TcIr3PtBe3 (P4mm); PBEsol; atomic volume 11.6 Å³/atom
BaThTe4 (P-1); r2SCAN+rVV10; atomic volume 33.5 Å³/atom